DFT results

Q: What does r²SCAN give for Cd2O8Zr3 [C2/m, No. 12] (remark: doubtful)?
A: The directionally averaged hole effective mass (harmonic mean) is 1.786 m_e.